Relaxed structures from a DFT study of these cases:
- tris(acetylacetonato)iridium adsorbed on amorphous Si3N4 with 4.3 NH2 and 4.3 NH per nm²
- the reaction N-H* + Ir(acac)3 → N-Ir(acac)2* + Hacac (Ir(acac)3 = tris(acetylacetonato)iridium) on amorphous Si3N4 with 4.3 NH2 and 4.3 NH per nm²

They can include metastable forms and reference structures, such as a clean host or a free molecule. Learned potentials proposed many of the starting structures, and made any amorphous part.

A slab (C15H77IrN92O6Si62), relaxed in r2SCAN+rVV10 with the first 78 atoms held:
253
Lattice="14.8504 0 0 -0.2059 15.6823 0 0 0 32.5" pbc="T T F"
H 13.02 4.703 6
H 5.492 12.544 6
H 11.577 2.737 6.169
H 2.224 5.796 6.18
H 4.048 10.578 6.169
H 9.546 13.637 6.18
H 4.895 0.087 6.398
H 6.408 2.757 6.418
H 12.217 7.928 6.398
H 13.73 10.598 6.418
H 0.223 4.558 6.589
H 7.545 12.399 6.589
H 4.157 3.87 6.727
H 11.479 11.711 6.727
H 0.017 7.137 6.786
H 7.34 14.978 6.786
Si 12.192 3.86 6.898
Si 4.664 11.701 6.898
H 9.923 7.277 7.009
H 2.395 15.118 7.009
H 13.265 0.943 7.178
H 5.736 8.784 7.178
N 12.342 7.451 7.282
N 4.814 15.292 7.282
H 1.965 1.413 7.474
N 8.97 2.868 7.483
N 0.587 4.529 7.536
Si 2.178 5.07 7.478
H 9.287 9.254 7.474
N 1.441 10.709 7.483
N 7.909 12.37 7.536
Si 9.501 12.911 7.478
N 3.631 4.099 7.553
H 8.647 6.42 7.608
H 5.314 6.986 7.606
N 10.953 11.94 7.553
H 1.118 14.262 7.608
H 12.636 14.827 7.606
Si 7.124 2.7 7.714
N 10.98 4.927 7.706
Si 14.446 10.541 7.714
N 3.452 12.768 7.706
N 5.484 6.014 7.828
N 12.807 13.855 7.828
Si 10.975 6.671 7.867
Si 13.918 7.426 7.882
Si 3.447 14.512 7.867
Si 6.389 15.267 7.882
N 8.33 5.551 8.019
N 0.802 13.392 8.019
N 13.073 3.293 8.276
N 5.545 11.134 8.276
N 2.119 1.667 8.433
Si 9.514 4.366 8.401
N 9.441 9.508 8.433
Si 1.986 12.207 8.401
N 6.909 1.189 8.522
Si 13.011 1.568 8.501
N 14.232 9.03 8.522
Si 5.483 9.41 8.501
Si 4.238 5.205 8.708
Si 11.56 13.046 8.708
Si 14.318 4.451 8.774
Si 6.811 5.541 8.783
N 2.79 6.118 8.84
Si 6.79 12.292 8.774
Si 14.133 13.382 8.783
N 10.112 13.959 8.84
Si 9.845 1.893 8.914
N 6.641 3.792 8.904
Si 2.317 9.734 8.914
N 13.964 11.633 8.904
N 11.346 1.037 8.985
N 3.818 8.878 8.985
N 14.023 6.166 9.137
N 6.495 14.007 9.137
N 10.729 7.092 9.543
N 3.201 14.934 9.543
Si 3.139 1.027 9.628
N 14.39 1.168 9.557
Si 0.963 2.195 9.616
Si 10.461 8.867 9.629
N 6.86 9.013 9.561
Si 8.286 10.037 9.616
N 9.854 3.391 9.786
Si 2.903 7.546 9.838
N 2.335 11.232 9.788
Si 10.223 15.386 9.836
N 9.027 0.709 9.891
N 1.5 8.55 9.892
N 4.623 1.684 9.999
Si 5.542 3.096 10.039
N 0.443 3.789 10
N 11.946 9.524 9.997
Si 12.865 10.936 10.038
N 7.772 11.635 9.996
Si 7.382 1.087 10.218
Si 14.704 8.925 10.217
N 4.676 4.534 10.34
N 6.414 6.391 10.313
N 12.002 12.376 10.344
N 13.744 14.229 10.314
N 2.15 1.868 10.807
Si 13.796 6.342 10.824
N 9.473 9.712 10.806
Si 6.272 14.185 10.822
Si 14.516 0.033 10.894
Si 6.991 7.874 10.895
N 6.782 2.483 11.103
Si 11.019 6.259 11.104
N 14.111 10.324 11.095
Si 3.497 14.103 11.101
N 6.359 0.112 11.254
N 12.507 5.326 11.282
N 13.68 7.953 11.255
N 4.982 13.167 11.271
Si 10.178 3.416 11.447
Si 5.717 5.372 11.506
N 3.518 7.372 11.459
Si 2.66 11.259 11.45
Si 13.046 13.212 11.508
N 10.842 15.206 11.452
Si 4.931 1.018 11.616
Si 0.696 4.339 11.625
N 0.392 5.975 11.593
N 8.434 7.31 11.605
Si 12.248 8.854 11.614
Si 8.031 12.184 11.619
N 7.719 13.819 11.591
N 0.901 15.153 11.615
N 11.707 2.658 11.809
N 9.953 5.093 11.761
N 4.186 10.504 11.836
N 2.43 12.937 11.76
N 11.073 7.675 12.139
N 3.549 15.517 12.141
N 2.302 4.33 12.241
N 9.634 12.172 12.24
N 13.69 0.749 12.259
Si 11.938 0.948 12.258
Si 2.691 2.665 12.262
N 6.167 8.586 12.268
Si 4.415 8.789 12.275
Si 10.016 10.505 12.262
Si 12.723 3.973 12.404
N 7.161 4.761 12.37
Si 8.52 5.787 12.429
Si 5.213 11.826 12.399
N 14.491 12.598 12.37
Si 0.994 13.628 12.423
N 9.079 2.652 12.513
Si 7.443 3.077 12.547
Si 3.096 5.924 12.536
H 0.529 6.464 12.472
N 1.56 10.497 12.517
Si -0.078 10.915 12.536
Si 10.431 13.764 12.54
H 7.848 14.31 12.469
N 4.34 2.338 12.589
N 14.392 3.469 12.594
N 11.662 10.174 12.587
N 6.875 11.307 12.579
Si 2.144 0.121 12.839
Si 9.462 7.957 12.843
N 4.745 5.654 12.893
N 12.081 13.503 12.897
Si 14.692 1.88 13.227
H 9.498 2.08 13.238
Si 7.171 9.726 13.223
H 1.969 9.904 13.23
N 1.619 1.705 13.315
N 8.945 9.546 13.315
H 12.14 10.474 13.431
H 4.798 2.611 13.453
H 5.049 5.105 13.685
H 12.415 13.029 13.723
N 2.131 6.479 13.836
N 11.327 0.933 13.885
N 8.987 6.648 13.875
N 3.82 8.753 13.913
N 9.484 14.309 13.855
N 1.47 14.485 13.878
N 12.264 4.502 13.975
N 14.066 10.357 14.024
N 4.792 12.419 13.96
N 6.75 2.542 14.053
H 11.31 4.794 14.14
H 3.876 12.829 14.073
H 2.188 7.419 14.196
H 14.121 9.362 14.203
H 9.47 15.267 14.165
H 6.801 1.549 14.252
H 11.574 0.101 14.41
H 11.712 1.724 14.394
H 1.621 5.827 14.408
H 4.084 7.904 14.402
H 4.242 9.521 14.429
H 8.894 13.677 14.368
H 12.498 6.882 14.55
H 2.036 14.108 14.624
H 9.503 6.304 14.676
H 5.036 11.835 14.748
N 14.055 1.786 14.835
H 12.599 3.952 14.756
N 6.533 9.664 14.836
H 14.4 10.848 14.844
H 7.13 3.042 14.851
H 6.502 6.299 14.877
H 13.917 0.831 15.146
H 6.437 8.712 15.173
H 11.845 8.348 15.288
H 14.654 2.244 15.512
C 12.504 7.492 15.458
H 7.148 10.138 15.489
H 13.515 7.845 15.655
H 5.861 5 15.888
C 6.165 6.049 15.889
H 9.963 1.21 16.036
H 5.31 6.672 16.149
O 10.788 6.26 16.466
C 11.989 6.681 16.606
O 8.184 5.31 16.795
C 7.316 6.247 16.824
H 11.485 1.326 16.891
C 10.405 1.258 17.034
O 10.309 3.583 17.196
H 6.54 8.093 17.491
H 10.161 0.35 17.581
H 13.819 6.85 17.641
C 7.378 7.417 17.591
C 9.917 2.492 17.732
C 12.819 6.447 17.709
Ir 9.808 5.363 17.975
C 8.396 7.828 18.457
O 9.451 7.174 18.754
H 9.118 9.801 18.783
C 9.094 2.36 18.856
C 12.512 5.766 18.892
H 7.353 9.661 18.928
C 8.3 9.166 19.13
H 8.86 1.348 19.155
O 11.383 5.263 19.207
O 8.706 4.632 19.477
C 8.542 3.377 19.641
H 14.52 6.027 19.646
C 13.569 5.592 19.943
H 13.705 4.529 20.147
H 8.425 9.041 20.207
H 6.69 3.485 20.683
C 7.672 3.025 20.812
H 7.554 1.951 20.928
H 13.232 6.056 20.872
H 8.105 3.444 21.721

A slab (C15H77IrN92O6Si62), relaxed in r2SCAN+rVV10 with the first 78 atoms held:
253
Lattice="14.8504 0 0 -0.2059 15.6823 0 0 0 32.5" pbc="T T F"
H 13.02 4.703 6
H 5.492 12.544 6
H 11.577 2.737 6.169
H 2.224 5.796 6.18
H 4.048 10.578 6.169
H 9.546 13.637 6.18
H 4.895 0.087 6.398
H 6.408 2.757 6.418
H 12.217 7.928 6.398
H 13.73 10.598 6.418
H 0.223 4.558 6.589
H 7.545 12.399 6.589
H 4.157 3.87 6.727
H 11.479 11.711 6.727
H 0.017 7.137 6.786
H 7.34 14.978 6.786
Si 12.192 3.86 6.898
Si 4.664 11.701 6.898
H 9.923 7.277 7.009
H 2.395 15.118 7.009
H 13.265 0.943 7.178
H 5.736 8.784 7.178
N 12.342 7.451 7.282
N 4.814 15.292 7.282
H 1.965 1.413 7.474
N 8.97 2.868 7.483
N 0.587 4.529 7.536
Si 2.178 5.07 7.478
H 9.287 9.254 7.474
N 1.441 10.709 7.483
N 7.909 12.37 7.536
Si 9.501 12.911 7.478
N 3.631 4.099 7.553
H 8.647 6.42 7.608
H 5.314 6.986 7.606
N 10.953 11.94 7.553
H 1.118 14.262 7.608
H 12.636 14.827 7.606
Si 7.124 2.7 7.714
N 10.98 4.927 7.706
Si 14.446 10.541 7.714
N 3.452 12.768 7.706
N 5.484 6.014 7.828
N 12.807 13.855 7.828
Si 10.975 6.671 7.867
Si 13.918 7.426 7.882
Si 3.447 14.512 7.867
Si 6.389 15.267 7.882
N 8.33 5.551 8.019
N 0.802 13.392 8.019
N 13.073 3.293 8.276
N 5.545 11.134 8.276
N 2.119 1.667 8.433
Si 9.514 4.366 8.401
N 9.441 9.508 8.433
Si 1.986 12.207 8.401
N 6.909 1.189 8.522
Si 13.011 1.568 8.501
N 14.232 9.03 8.522
Si 5.483 9.41 8.501
Si 4.238 5.205 8.708
Si 11.56 13.046 8.708
Si 14.318 4.451 8.774
Si 6.811 5.541 8.783
N 2.79 6.118 8.84
Si 6.79 12.292 8.774
Si 14.133 13.382 8.783
N 10.112 13.959 8.84
Si 9.845 1.893 8.914
N 6.641 3.792 8.904
Si 2.317 9.734 8.914
N 13.964 11.633 8.904
N 11.346 1.037 8.985
N 3.818 8.878 8.985
N 14.023 6.166 9.137
N 6.495 14.007 9.137
N 10.729 7.092 9.543
N 3.201 14.934 9.543
Si 3.143 1.028 9.625
N 14.39 1.181 9.558
Si 0.966 2.203 9.616
Si 10.449 8.859 9.638
N 6.853 9.005 9.563
Si 8.277 10.029 9.612
N 9.845 3.394 9.783
Si 2.895 7.544 9.844
N 2.322 11.232 9.791
Si 10.227 15.385 9.841
N 9.031 0.709 9.894
N 1.493 8.56 9.901
N 4.631 1.679 9.993
Si 5.544 3.095 10.038
N 0.439 3.794 10.01
N 11.928 9.538 9.988
Si 12.845 10.939 10.011
N 7.769 11.629 9.994
Si 7.386 1.084 10.215
Si 14.688 8.916 10.221
N 4.678 4.533 10.343
N 6.422 6.382 10.316
N 12.001 12.383 10.339
N 13.734 14.254 10.289
N 2.16 1.876 10.799
Si 13.804 6.33 10.828
N 9.444 9.689 10.813
Si 6.29 14.183 10.826
Si 14.518 0.046 10.888
Si 6.984 7.869 10.902
N 6.789 2.48 11.096
Si 11.038 6.285 11.12
Si 3.521 14.104 11.094
N 13.666 7.937 11.229
N 14.003 10.289 11.154
N 6.37 0.109 11.255
N 12.518 5.331 11.322
N 5.001 13.163 11.267
Si 10.187 3.422 11.434
Si 5.726 5.363 11.51
N 3.503 7.367 11.466
Si 2.659 11.264 11.453
Si 13.076 13.213 11.474
N 10.846 15.197 11.46
Si 4.941 1.017 11.611
Si 0.699 4.338 11.64
N 0.4 5.976 11.606
N 8.421 7.302 11.632
Si 12.291 8.917 11.624
Si 8.03 12.171 11.617
N 7.736 13.811 11.597
N 0.915 15.163 11.58
N 11.711 2.646 11.76
N 9.97 5.102 11.759
N 4.18 10.501 11.827
N 2.457 12.943 11.754
N 11.08 7.724 12.138
N 3.562 15.515 12.135
N 2.311 4.325 12.237
N 9.637 12.145 12.231
N 13.695 0.735 12.27
Si 11.94 0.95 12.263
Si 2.702 2.666 12.251
N 6.149 8.579 12.268
Si 4.399 8.784 12.276
Si 9.979 10.466 12.28
N 14.535 12.607 12.264
Si 12.718 3.931 12.41
N 7.17 4.749 12.376
Si 8.528 5.774 12.429
Si 5.213 11.819 12.395
Si 1.017 13.639 12.382
N 9.096 2.667 12.516
Si 7.454 3.066 12.54
H 0.525 6.457 12.492
N 1.549 10.53 12.531
Si -0.088 10.931 12.549
Si 10.445 13.732 12.527
H 7.866 14.29 12.482
N 4.349 2.338 12.578
N 14.392 3.469 12.618
Si 3.102 5.916 12.553
N 6.874 11.295 12.577
N 11.628 10.154 12.694
Si 2.152 0.124 12.816
H 12.07 11.064 12.794
N 4.759 5.655 12.892
Si 9.466 7.946 12.853
N 12.087 13.337 12.858
H 1.919 9.815 13.149
H 9.509 2.058 13.215
Si 7.15 9.711 13.228
N 1.633 1.7 13.298
Si 14.701 1.876 13.261
N 8.918 9.521 13.331
H 4.816 2.619 13.434
H 5.11 5.216 13.73
H 12.518 13.386 13.767
N 9.537 14.313 13.846
N 11.318 0.999 13.887
N 2.153 6.425 13.875
N 9.019 6.619 13.887
N 3.772 8.774 13.898
N 1.461 14.488 13.85
N 6.755 2.492 14.028
N 12.147 4.195 14.014
N 4.789 12.409 13.956
H 11.249 4.644 14.125
H 12.944 6.478 14.091
H 13.779 8.058 14.073
N 14.173 10.357 14.052
H 3.867 12.805 14.071
H 6.835 1.498 14.21
H 2.119 7.365 14.233
H 13.188 10.254 14.244
H 9.595 15.271 14.157
H 11.662 1.867 14.303
H 3.974 7.929 14.422
H 4.171 9.549 14.419
H 11.655 0.25 14.482
H 1.695 5.748 14.469
H 9.064 13.68 14.469
H 9.609 6.236 14.612
H 2.025 14.107 14.596
H 12.79 4.499 14.734
C 13.279 7.319 14.693
H 5.043 11.827 14.743
H 7.088 2.991 14.843
N 6.496 9.653 14.832
N 14.092 1.728 14.853
H 14.663 10.705 14.864
H 12.384 7.794 15.11
H 2.898 2.48 15.209
H 3.604 4.087 15.207
H 6.332 8.709 15.16
H 14.22 0.806 15.252
H 14.405 2.415 15.531
H 7.101 10.109 15.506
H 0.405 8.663 15.706
C 3.4 3.22 15.841
C 14.17 6.871 15.804
H 4.334 2.808 16.215
O 13.931 5.695 16.251
C 0.317 7.74 16.262
O 1.428 4.252 16.534
H 12.01 1.779 16.563
H 2.26 9.385 16.825
C 2.469 3.625 16.939
C 1.22 7.556 17.312
O 13.866 3.295 17.544
C 2.244 8.618 17.597
C 12.036 1.854 17.651
H 3.23 8.158 17.674
Ir 0.077 4.972 17.831
H 12.645 1.022 18.015
C 12.69 3.15 18.025
H 11.031 1.768 18.056
O 1.274 6.554 18.103
C 2.77 3.286 18.262
H 3.691 2.738 18.41
H 2.029 9.081 18.563
C 12.008 4.067 18.83
O 13.59 5.846 19.039
H 11.016 3.775 19.147
C 12.46 5.31 19.289
C 2.026 3.559 19.415
O 0.929 4.208 19.475
H 11.385 7.103 19.685
C 11.574 6.143 20.169
H 10.626 5.654 20.38
H 3.454 2.527 20.667
C 2.517 3.072 20.747
H 12.092 6.353 21.106
H 1.761 2.427 21.198
H 2.648 3.925 21.416

A slab (C15H77IrN92O6Si62), relaxed in r2SCAN+rVV10 with the first 78 atoms held:
253
Lattice="14.8504 0 0 -0.2059 15.6823 0 0 0 32.5" pbc="T T F"
H 13.02 4.703 6
H 5.492 12.544 6
H 11.577 2.737 6.169
H 2.224 5.796 6.18
H 4.048 10.578 6.169
H 9.546 13.637 6.18
H 4.895 0.087 6.398
H 6.408 2.757 6.418
H 12.217 7.928 6.398
H 13.73 10.598 6.418
H 0.223 4.558 6.589
H 7.545 12.399 6.589
H 4.157 3.87 6.727
H 11.479 11.711 6.727
H 0.017 7.137 6.786
H 7.34 14.978 6.786
Si 12.192 3.86 6.898
Si 4.664 11.701 6.898
H 9.923 7.277 7.009
H 2.395 15.118 7.009
H 13.265 0.943 7.178
H 5.736 8.784 7.178
N 12.342 7.451 7.282
N 4.814 15.292 7.282
H 1.965 1.413 7.474
N 8.97 2.868 7.483
N 0.587 4.529 7.536
Si 2.178 5.07 7.478
H 9.287 9.254 7.474
N 1.441 10.709 7.483
N 7.909 12.37 7.536
Si 9.501 12.911 7.478
N 3.631 4.099 7.553
H 8.647 6.42 7.608
H 5.314 6.986 7.606
N 10.953 11.94 7.553
H 1.118 14.262 7.608
H 12.636 14.827 7.606
Si 7.124 2.7 7.714
N 10.98 4.927 7.706
Si 14.446 10.541 7.714
N 3.452 12.768 7.706
N 5.484 6.014 7.828
N 12.807 13.855 7.828
Si 10.975 6.671 7.867
Si 13.918 7.426 7.882
Si 3.447 14.512 7.867
Si 6.389 15.267 7.882
N 8.33 5.551 8.019
N 0.802 13.392 8.019
N 13.073 3.293 8.276
N 5.545 11.134 8.276
N 2.119 1.667 8.433
Si 9.514 4.366 8.401
N 9.441 9.508 8.433
Si 1.986 12.207 8.401
N 6.909 1.189 8.522
Si 13.011 1.568 8.501
N 14.232 9.03 8.522
Si 5.483 9.41 8.501
Si 4.238 5.205 8.708
Si 11.56 13.046 8.708
Si 14.318 4.451 8.774
Si 6.811 5.541 8.783
N 2.79 6.118 8.84
Si 6.79 12.292 8.774
Si 14.133 13.382 8.783
N 10.112 13.959 8.84
Si 9.845 1.893 8.914
N 6.641 3.792 8.904
Si 2.317 9.734 8.914
N 13.964 11.633 8.904
N 11.346 1.037 8.985
N 3.818 8.878 8.985
N 14.023 6.166 9.137
N 6.495 14.007 9.137
N 10.729 7.092 9.543
N 3.201 14.934 9.543
Si 3.138 1.026 9.628
N 14.388 1.167 9.559
Si 0.962 2.193 9.615
Si 10.462 8.868 9.626
N 6.859 9.01 9.563
Si 8.284 10.035 9.616
N 9.857 3.391 9.787
Si 2.904 7.546 9.839
N 2.335 11.231 9.789
Si 10.224 15.386 9.837
N 9.028 0.709 9.892
N 1.5 8.55 9.891
N 4.622 1.684 10
Si 5.542 3.095 10.037
N 0.446 3.789 9.997
N 11.948 9.522 9.993
Si 12.865 10.936 10.038
N 7.77 11.632 9.997
Si 7.382 1.085 10.217
Si 14.705 8.924 10.216
N 4.677 4.533 10.338
N 6.42 6.389 10.317
N 11.999 12.374 10.344
N 13.742 14.226 10.316
N 2.148 1.865 10.807
Si 13.796 6.343 10.823
N 9.475 9.711 10.803
Si 6.269 14.185 10.823
Si 14.513 0.031 10.896
Si 6.992 7.874 10.902
N 6.787 2.484 11.096
Si 11.019 6.261 11.103
N 14.113 10.324 11.093
Si 3.493 14.101 11.101
N 6.357 0.112 11.254
N 12.506 5.325 11.272
N 13.68 7.953 11.255
N 4.979 13.167 11.271
Si 10.181 3.416 11.449
Si 5.717 5.37 11.506
N 3.519 7.372 11.459
Si 2.66 11.257 11.452
Si 13.042 13.21 11.511
N 10.842 15.209 11.455
Si 4.926 1.014 11.615
Si 0.699 4.339 11.621
N 0.39 5.974 11.593
N 8.438 7.307 11.611
Si 12.248 8.854 11.611
Si 8.024 12.183 11.621
N 7.716 13.818 11.589
N 0.898 15.151 11.617
N 11.708 2.658 11.819
N 9.954 5.093 11.76
N 4.185 10.503 11.841
N 2.424 12.936 11.758
N 11.077 7.673 12.147
N 3.546 15.514 12.142
N 2.303 4.328 12.238
N 9.628 12.173 12.245
N 13.688 0.746 12.264
Si 11.938 0.947 12.269
Si 2.689 2.664 12.26
N 6.171 8.586 12.275
Si 4.418 8.787 12.283
Si 10.012 10.505 12.257
Si 12.731 3.976 12.394
N 7.16 4.757 12.377
Si 8.52 5.783 12.427
Si 5.21 11.828 12.405
N 14.485 12.595 12.376
Si 0.99 13.625 12.425
N 9.082 2.657 12.52
Si 7.443 3.072 12.542
Si 3.095 5.924 12.534
H 0.531 6.459 12.473
N 1.558 10.495 12.52
Si -0.08 10.911 12.537
Si 10.423 13.767 12.54
H 7.853 14.308 12.467
N 4.339 2.338 12.586
N 14.395 3.463 12.582
N 11.663 10.182 12.574
N 6.871 11.31 12.585
Si 2.142 0.118 12.841
Si 9.462 7.96 12.849
N 4.742 5.649 12.89
N 12.074 13.502 12.899
Si 14.693 1.88 13.225
H 9.494 2.063 13.23
Si 7.165 9.73 13.241
H 1.971 9.907 13.236
N 1.619 1.703 13.316
N 8.94 9.547 13.307
H 12.135 10.473 13.422
H 4.791 2.597 13.456
H 5.046 5.104 13.683
H 12.411 13.025 13.723
N 2.124 6.482 13.829
N 9.459 14.339 13.83
N 11.332 0.932 13.902
N 8.985 6.645 13.877
N 3.829 8.743 13.921
N 1.467 14.482 13.879
N 6.746 2.508 14.038
N 12.29 4.539 13.958
N 14.066 10.338 14.026
N 4.782 12.432 13.96
H 11.36 4.911 14.092
H 3.872 12.859 14.054
H 6.801 1.509 14.207
H 2.206 7.415 14.202
H 14.138 9.339 14.186
H 9.494 15.292 14.156
H 11.583 0.097 14.421
H 11.729 1.717 14.41
H 1.64 5.825 14.418
H 4.099 7.883 14.391
H 4.293 9.485 14.442
H 8.916 13.709 14.396
H 2.029 14.105 14.629
H 12.577 3.97 14.743
H 9.455 6.311 14.706
H 12.366 7.296 14.685
N 14.053 1.808 14.834
H 7.133 2.981 14.847
N 6.528 9.702 14.848
H 14.429 10.811 14.845
H 4.992 11.838 14.751
H 6.478 6.284 14.855
H 9.204 11.543 15.091
H 13.906 0.86 15.16
H 6.594 8.791 15.296
H 14.659 2.268 15.504
H 11.821 9.901 15.529
H 7.038 10.328 15.464
H 10.809 11.984 15.671
H 5.771 4.943 15.805
C 6.092 5.984 15.832
C 12.494 7.396 15.768
H 13.386 8 15.95
C 9.846 11.576 15.977
H 5.221 6.609 16.054
C 11.075 9.411 16.141
H 12.638 6.402 16.182
C 11.294 8.051 16.384
C 9.972 10.181 16.51
H 9.385 12.227 16.72
O 7.645 7.398 16.824
C 7.145 6.225 16.867
O 10.547 7.276 17.074
O 8.996 9.812 17.251
H 6.959 4.269 17.643
C 7.482 5.207 17.767
Ir 9.017 8.015 18.148
C 8.38 5.279 18.837
O 9.067 6.296 19.18
O 7.454 8.653 19.227
H 7.958 3.242 19.425
O 10.433 8.695 19.389
H 9.644 3.765 19.627
C 8.6 4.074 19.705
C 7.62 9.299 20.315
H 5.748 10.31 20.29
C 10.132 9.341 20.447
H 11.969 10.403 20.604
H 8.421 4.338 20.749
C 8.843 9.64 20.905
C 6.337 9.705 20.981
H 5.75 8.812 21.205
C 11.324 9.794 21.24
H 11.906 8.923 21.545
H 8.785 10.197 21.829
H 6.507 10.264 21.898
H 11.04 10.365 22.12

A slab (H56N92Si62), relaxed in r2SCAN+rVV10 with the first 78 atoms held:
210
Lattice="14.8504 0 0 -0.2059 15.6823 0 0 0 32.5" pbc="T T F"
H 13.02 4.703 6
H 5.492 12.544 6
H 11.577 2.737 6.169
H 2.224 5.796 6.18
H 4.048 10.578 6.169
H 9.546 13.637 6.18
H 4.895 0.087 6.398
H 6.408 2.757 6.418
H 12.217 7.928 6.398
H 13.73 10.598 6.418
H 0.223 4.558 6.589
H 7.545 12.399 6.589
H 4.157 3.87 6.727
H 11.479 11.711 6.727
H 0.017 7.137 6.786
H 7.34 14.978 6.786
Si 12.192 3.86 6.898
Si 4.664 11.701 6.898
H 9.923 7.277 7.009
H 2.395 15.118 7.009
H 13.265 0.943 7.178
H 5.736 8.784 7.178
N 12.342 7.451 7.282
N 4.814 15.292 7.282
H 1.965 1.413 7.474
N 8.97 2.868 7.483
N 0.587 4.529 7.536
Si 2.178 5.07 7.478
H 9.287 9.254 7.474
N 1.441 10.709 7.483
N 7.909 12.37 7.536
Si 9.501 12.911 7.478
N 3.631 4.099 7.553
H 8.647 6.42 7.608
H 5.314 6.986 7.606
N 10.953 11.94 7.553
H 1.118 14.262 7.608
H 12.636 14.827 7.606
Si 7.124 2.7 7.714
N 10.98 4.927 7.706
Si 14.446 10.541 7.714
N 3.452 12.768 7.706
N 5.484 6.014 7.828
N 12.807 13.855 7.828
Si 10.975 6.671 7.867
Si 13.918 7.426 7.882
Si 3.447 14.512 7.867
Si 6.389 15.267 7.882
N 8.33 5.551 8.019
N 0.802 13.392 8.019
N 13.073 3.293 8.276
N 5.545 11.134 8.276
N 2.119 1.667 8.433
Si 9.514 4.366 8.401
N 9.441 9.508 8.433
Si 1.986 12.207 8.401
N 6.909 1.189 8.522
Si 13.011 1.568 8.501
N 14.232 9.03 8.522
Si 5.483 9.41 8.501
Si 4.238 5.205 8.708
Si 11.56 13.046 8.708
Si 14.318 4.451 8.774
Si 6.811 5.541 8.783
N 2.79 6.118 8.84
Si 6.79 12.292 8.774
Si 14.133 13.382 8.783
N 10.112 13.959 8.84
Si 9.845 1.893 8.914
N 6.641 3.792 8.904
Si 2.317 9.734 8.914
N 13.964 11.633 8.904
N 11.346 1.037 8.985
N 3.818 8.878 8.985
N 14.023 6.166 9.137
N 6.495 14.007 9.137
N 10.729 7.092 9.543
N 3.201 14.934 9.543
Si 3.14 1.026 9.629
N 14.387 1.171 9.564
Si 0.963 2.195 9.617
Si 10.451 8.861 9.637
N 6.854 9.006 9.561
Si 8.278 10.03 9.612
N 9.857 3.392 9.786
Si 2.897 7.545 9.84
N 2.324 11.232 9.79
Si 10.225 15.386 9.842
N 9.028 0.707 9.889
N 1.494 8.559 9.899
N 4.625 1.682 9.999
Si 5.543 3.095 10.039
N 0.445 3.791 10.001
N 11.93 9.533 9.991
Si 12.846 10.935 10.009
N 7.769 11.63 9.993
Si 7.384 1.085 10.216
Si 14.688 8.915 10.219
N 4.678 4.534 10.343
N 6.423 6.383 10.316
N 12 12.378 10.341
N 13.746 14.232 10.304
N 2.15 1.867 10.807
Si 13.798 6.334 10.821
N 9.447 9.691 10.812
Si 6.281 14.183 10.824
Si 14.513 0.033 10.897
Si 6.988 7.87 10.9
N 6.788 2.481 11.095
Si 11.029 6.288 11.111
N 14.011 10.291 11.141
Si 3.508 14.102 11.099
N 13.67 7.937 11.23
N 6.364 0.109 11.256
N 12.507 5.331 11.285
N 4.991 13.164 11.268
Si 10.188 3.428 11.445
Si 5.725 5.366 11.511
N 3.51 7.366 11.457
Si 2.656 11.262 11.453
Si 13.08 13.191 11.488
N 10.837 15.205 11.466
Si 4.933 1.015 11.615
Si 0.702 4.334 11.627
N 0.391 5.97 11.6
N 8.424 7.305 11.63
Si 12.297 8.914 11.631
Si 8.028 12.171 11.617
N 7.728 13.812 11.597
N 0.9 15.151 11.613
N 11.715 2.664 11.81
N 9.963 5.108 11.752
N 4.181 10.5 11.823
N 2.444 12.939 11.757
N 11.085 7.718 12.147
N 3.552 15.513 12.14
N 2.307 4.324 12.241
N 9.634 12.147 12.229
N 13.68 0.731 12.272
Si 11.93 0.956 12.273
Si 2.694 2.66 12.262
N 6.153 8.58 12.265
Si 4.404 8.784 12.269
Si 9.981 10.468 12.278
N 14.521 12.574 12.318
Si 12.729 3.974 12.4
N 7.166 4.751 12.375
Si 8.525 5.776 12.428
Si 5.21 11.819 12.394
Si 1.006 13.62 12.413
N 9.089 2.652 12.501
Si 7.452 3.068 12.539
Si 3.103 5.917 12.543
H 0.516 6.471 12.472
N 1.558 10.516 12.532
Si 10.439 13.734 12.528
H 7.843 14.29 12.482
N 4.343 2.336 12.584
N 14.396 3.455 12.59
Si -0.087 10.882 12.563
N 6.872 11.297 12.577
N 11.628 10.154 12.692
Si 2.146 0.114 12.839
H 12.077 11.056 12.824
N 4.755 5.659 12.894
Si 9.466 7.946 12.858
N 12.081 13.353 12.861
H 1.937 9.787 13.128
Si 14.696 1.868 13.234
H 9.516 2.112 13.246
Si 7.151 9.712 13.227
N 1.624 1.699 13.315
N 8.919 9.524 13.329
H 4.803 2.6 13.449
H 5.089 5.194 13.726
H 12.501 13.346 13.776
N 11.311 0.98 13.899
N 2.162 6.45 13.865
N 9.013 6.619 13.887
N 3.774 8.766 13.89
N 9.544 14.293 13.867
N 1.467 14.475 13.872
N 6.758 2.499 14.029
N 12.202 4.465 13.969
H 11.71 5.342 14.046
N 14.185 10.16 14.001
N 4.785 12.408 13.955
H 3.864 12.804 14.069
H 9.489 15.264 14.131
H 6.862 1.513 14.234
H 2.103 7.408 14.168
H 13.212 10.05 14.235
H 11.65 1.808 14.383
H 1.567 5.807 14.36
H 3.993 7.926 14.414
H 4.156 9.55 14.41
H 8.988 13.662 14.419
H 11.527 0.176 14.475
H 9.589 6.213 14.609
H 2.023 14.096 14.624
H 12.838 4.325 14.738
H 5.036 11.823 14.741
N 14.077 1.774 14.843
H 7.052 3.026 14.841
N 6.496 9.655 14.829
H -0.076 10.202 14.818
H 13.835 0.836 15.133
H 6.334 8.711 15.161
H 14.719 2.152 15.53
H 7.096 10.115 15.503
